Co3Cr3Se8 [R-3m] by r2SCAN meta-GGA => net moment 0.2 μB/atom
MnNiP2 [P21/m] by r2SCAN+rVV10 => net moment 0.0 μB/atom